Calculated properties

SOGGA11 gives La$_{\mathrm{Ba}}$ in BaCaSe$_{3}$Zn [Cmcm, orthorhombic] (on 1 of 6 sublattice sites) a calculated width of the largest electronic gap close to E$_{F}$ of 1.721 eV and a calculated gap between the highest occupied and lowest unoccupied levels of 0.000 eV.
r²SCAN predicts that V$_{\mathrm{Ge}}^{0}$ in GeLi$_{2}$MgTe$_{4}$ [I$\bar{4}$, tetragonal] (32-atom supercell) has a calculated width of the largest electronic gap close to E$_{F}$ of 0.662 eV and a calculated gap between the highest occupied and lowest unoccupied levels of 0.662 eV.
HSE06 predicts that Si$_{\mathrm{Ti}}$ in rhombohedral barium titanate [R3m, rhombohedral] (7.14% Si substitution) has a calculated width of the largest electronic gap close to E$_{F}$ of 4.078 eV and a calculated gap between the highest occupied and lowest unoccupied levels of 4.078 eV. In the lab, BaTiO3 (P4mm) shows a band gap of 3.3 eV (n-type).
HSE06 predicts that AlO$_{6}$Sc$_{3}$ [Cmc2$_{1}$, orthorhombic] has a calculated width of the largest electronic gap close to E$_{F}$ of 6.053 eV and a calculated gap between the highest occupied and lowest unoccupied levels of 6.053 eV.
HSE06 predicts that Sb$_{\mathrm{Se}}$ in wurtzite zinc selenide [P6$_{3}$mc, hexagonal] (on 1 of 18 sublattice sites) has a calculated width of the largest electronic gap close to E$_{F}$ of 1.347 eV and a largest single-site spin moment (m$_{max}$) of 0.360 Bohr magnetons. In the lab, undoped ZnSe (wurtzite, P63mc) shows a band gap of 2.8 eV (300 K, direct).
HSE06 gives Al$_{3}$GaIn$_{3}$N$_{7}$ [R3m, rhombohedral] a calculated width of the largest electronic gap close to E$_{F}$ of 1.611 eV and a calculated gap between the highest occupied and lowest unoccupied levels of 1.611 eV.
r²SCAN+D3(BJ)-ATM predicts that NaZn7O8 [P-4m2] (far pair) has a calculated width of the largest electronic gap close to E$_{F}$ of 1.642 eV and a calculated gap between the highest occupied and lowest unoccupied levels of 0.000 eV.
HSE06 predicts that Ge$_{\mathrm{Si}}^{0}$ in GeHfN$_{4}$Si [I2$_{1}$2$_{1}$2$_{1}$, orthorhombic] (28-atom supercell) has a calculated width of the largest electronic gap close to E$_{F}$ of 4.019 eV and a calculated gap between the highest occupied and lowest unoccupied levels of 4.019 eV.
PBEsol+D3(BJ) gives a neutral Ga interstitial in SrGa2B2O7 [Cmcm] (48-atom cell) a calculated width of the largest electronic gap close to E$_{F}$ of 2.063 eV and a calculated gap between the highest occupied and lowest unoccupied levels of 0.338 eV.
LDA gives K$_{\mathrm{Cs}}^{0}$ (site 3 of 3) in ordered Cs$_{1.5}$K$_{0.5}$AgSb [Pm, monoclinic] (32-atom supercell) a calculated width of the largest electronic gap close to E$_{F}$ of 0.887 eV and a calculated gap between the highest occupied and lowest unoccupied levels of 0.887 eV.
LDA gives Pt$_{2}$S$_{10}$Sn$_{3}$ [P$\bar{3}$m1, trigonal] a calculated width of the largest electronic gap close to E$_{F}$ of 0.246 eV and a calculated gap between the highest occupied and lowest unoccupied levels of 0.246 eV.
mTASK predicts that Sc2TiVO6 [R3] (remark: not the ground state) has a calculated width of the largest electronic gap close to E$_{F}$ of 0.939 eV and a calculated gap between the highest occupied and lowest unoccupied levels of 0.939 eV.